DFT results

Within vdW-DF-cx, calcium dioxide (space group Pna21, No. 33) (-2% biaxial strain in the (001) plane) is found to have a mean atomic volume of 12.0 Å³ per atom.